{"compound": "orthorhombic MgCrVO₄", "space_group": "Imma", "system": "temperature: 300, grain: 50, mass of: O, mass: 64.0", "method": "Boltzmann equation in the hybrid HSE06, with O's mass set to 64", "remark": "without scattering by spins", "average κL at 300 K (HSE06 BTE, one element's mass modified) [W m-1 K-1]": 17.85, "phonon thermal conductivity κph in the best heat-conducting direction at 300 K from HSE06 Boltzmann transport, with the mass of one atomic species altered [W m-1 K-1]": 19.10, "smallest principal value of the HSE06 BTE lattice thermal conductivity tensor at 300 K with the mass of one element artificially altered [W m-1 K-1]": 15.74, "κph along the most conductive direction divided by κph along the least conductive at 300 K (Peierls–Boltzmann equation, HSE06, one element's mass artificially changed)": 1.21, "HSE06-BTE mean phonon thermal conductivity κph at 300 K with no isotope disorder and the mass of one element substituted [W m-1 K-1]": 17.93, "lattice thermal conductivity along the a axis at 300 K from the Boltzmann transport equation using HSE06, with the mass of one element altered [W m-1 K-1]": 15.74}
{"compound": "Sr3SnN3", "space_group": "R-3", "system": "(3-2-12) surface", "method": "r²SCAN", "E_surf [J m⁻²]": 0.7}
{"compound": "orthorhombic Ga₈GeO₁₄", "space_group": "Pmc2₁", "method": "HSE06", "calculated minimum direct band gap [eV]": 3.39, "calculated SOC-corrected band gap [eV]": 3.38}
{"compound": "tetragonal PZT 50/50 (Pb₂ZrTiO₆)", "space_group": "P4mm", "method": "G0W0 with spin-orbit coupling", "calculated band-gap energy [eV]": 3.6}
{"compound": "Cu4HfTe4", "space_group": "P-43m", "method": "r²SCAN", "ε_elec from r2SCAN": 9.54}
{"compound": "cubic VPd₆Al", "space_group": "Fm3̄m", "system": "gap: HSE06, wavelength: 365, period: 100, width: 30, height: 150", "method": "Meep, on r²SCAN", "extinction ratio of the wire grid at 365 nm [dB]": 28.2, "transmittance of the wire-grid polariser at a wavelength of 365 nm [%]": 69}
{"compound": "orthorhombic In₂AlN₃", "space_group": "Cmc2₁", "method": "HSEsol", "calculated band-gap energy [eV]": 2.1}
{"compound": "cubic Gd₃Sb₅O₁₂", "space_group": "I4̄3m", "method": "r²SCAN", "calculated band-gap energy [eV]": 3.6}
{"compound": "orthorhombic perovskite praseodymium indate", "method": "r²SCAN", "modulus of elasticity in shear [GPa]": 65, "modulus of elasticity in tension [GPa]": 171}
{"compound": "hexagonal AcIr₃Ga₂", "space_group": "P6/mmm", "method": "r²SCAN", "magnetic moment [μB per atom]": 0.0}
{"compound": "anhydrite (CaSO4)", "space_group": "Cmcm", "method": "r²SCAN", "total (electronic + ionic) dielectric constant": 7, "measured": "static permittivity = 5.66"}
{"compound": "Sc3SbTe2", "space_group": "Immm", "method": "Eliashberg theory (on r²SCAN's linear response, with PBEsol's spin-orbit correction)", "Sommerfeld coefficient γ (r2SCAN, SOC-corrected where applicable) [mJ/(mol K²)]": 12.36, "anisotropic Eliashberg Tc (r2SCAN, with any spin-orbit correction) [K]": 0.2, "λep": 0.38, "isotropic Migdal–Eliashberg critical temperature [K]": 0.2, "London magnetic penetration depth of the defect-free crystal (r2SCAN plus any SOC correction) [nm]": 56, "coherence length ξ of the defect-free superconductor [nm]": 2859}
{"compound": "tetragonal FeAlSi", "space_group": "P4mm", "method": "r²SCAN", "modulus of elasticity in shear [GPa]": 84, "modulus of elasticity in tension [GPa]": 203}
{"compound": "monoclinic Na₃Ba₂Si₂", "space_group": "C2/m", "method": "r²SCAN", "root-mean-square Fermi speed ⟨v_F²⟩^(1/2) [10⁵ m/s]": 3.33, "ωp,a [eV]": 1.62, "ħω_p,b [eV]": 2.61, "plasma energy along the c direction [eV]": 1.85}
{"compound": "Hf4N3", "space_group": "R-3m", "system": "spin-orbit: if heavy", "method": "Eliashberg theory (on r²SCAN's linear response, with PBEsol's spin-orbit correction)", "Tc (iso. Eliashberg, r2SCAN, incl. any SOC correction) [K]": 3.0, "anisotropic Eliashberg Tc (r2SCAN, with any spin-orbit correction) [K]": 3.6, "λep": 0.56, "ω_log [meV]": 25.6, "Sommerfeld coefficient γ (r2SCAN, SOC-corrected where applicable) [mJ/(mol K²)]": 7.67, "London magnetic penetration depth of the defect-free crystal (r2SCAN plus any SOC correction) [nm]": 59}
{"compound": "rhombohedral HgZnSeS", "space_group": "R3m", "method": "r²SCAN", "compression modulus [GPa]": 61}
{"compound": "monoclinic Zr₅N₆", "space_group": "C2/m", "method": "r²SCAN", "plasma energy (minimum over polarisation directions) [eV]": 4.11, "Ep,mid/Ep,max of the three principal plasma energies": 0.89, "planar-surface αs [%]": 54, "visible light transmission (VLT) at 10 nm film thickness [%]": 79, "negative of the ratio of the real to the imaginary part of the permittivity at 633 nm": 0.00, "reflectivity R(λ = 633 nm) [%]": 14}
{"compound": "monoclinic scandium oxyfluoride", "space_group": "P2₁/c", "method": "PBE0", "magnetic moment [μB per atom]": 0.0}
{"compound": "trigonal NiAs₂O₆", "space_group": "P3̄1m", "method": "HSE06", "remark": "without scattering by spins", "HSE06 lattice thermal conductivity in the a direction at 300 K from the phonon BTE [W m-1 K-1]": 25.31, "HSE06 phonon thermal conductivity in the b direction at 300 K from Boltzmann transport theory [W m-1 K-1]": 25.31, "lattice part of the thermal conductivity parallel to c at 300 K (Boltzmann transport theory, HSE06 hybrid DFT) [W m-1 K-1]": 13.17, "direction-averaged LTC in the isotopically pure limit at 300 K (phonon BTE at the HSE06 level) [W m-1 K-1]": 21.44, "HSE06 BTE lattice thermal conductivity κL in the best-conducting direction at 300 K [W m-1 K-1]": 25.31}
{"compound": "cubic Si₃As₄", "space_group": "P4̄3m", "method": "r²SCANh", "mean atomic volume [Å^3/atom]": 22}
{"compound": "orthorhombic Sc₂ZrN₃", "space_group": "Immm", "method": "r²SCAN+rVV10", "compression modulus [GPa]": 235}
{"compound": "hexagonal Ti₂Mn₃Ge", "space_group": "P6₃/mmc", "method": "r²SCAN", "ρ [g/cc]": 6.51, "energy relative to competing phases [meV atom⁻¹]": 59, "E_coh per atom [eV atom⁻¹]": 4.11, "DOS at the Fermi level [per eV per atom]": 0.58}
{"compound": "monoclinic CuZnGaTe₃", "space_group": "Cm", "system": "temperature: 300, grain: 20, mass of: Te, mass: 79.0", "method": "Boltzmann equation in the hybrid HSE06, with Te's mass set to 79", "average κL at 300 K (HSE06 BTE, one element's mass modified) [W m-1 K-1]": 8.10, "phonon thermal conductivity κph in the best heat-conducting direction at 300 K from HSE06 Boltzmann transport, with the mass of one atomic species altered [W m-1 K-1]": 9.05, "smallest principal value of the HSE06 BTE lattice thermal conductivity tensor at 300 K with the mass of one element artificially altered [W m-1 K-1]": 7.25, "κph along the most conductive direction divided by κph along the least conductive at 300 K (Peierls–Boltzmann equation, HSE06, one element's mass artificially changed)": 1.25, "HSE06-BTE mean phonon thermal conductivity κph at 300 K with no isotope disorder and the mass of one element substituted [W m-1 K-1]": 8.20, "mean frequency-normalised phonon broadening at 300 K from HSE06 Boltzmann transport with one element's atomic mass artificially changed [%]": 1.70}
{"compound": "chalcopyrite-type zinc silicon phosphide", "method": "Boltzmann equation in r²SCAN", "proportion of κL due to wave-like phonon tunnelling at 300 K (Boltzmann equation, r2SCAN) [%]": 0.58, "κL,max/κL,min at 300 K (r2SCAN, BTE)": 1.01, "smallest principal value of the lattice thermal conductivity tensor at 300 K from the Boltzmann transport equation with r²SCAN [W m-1 K-1]": 27.64, "mean fractional phonon linewidth at T = 300 K from r²SCAN Boltzmann transport calculations [%]": 0.62, "Tr(κL)/3 (r2SCAN, T = 300 K) [W m-1 K-1]": 27.8}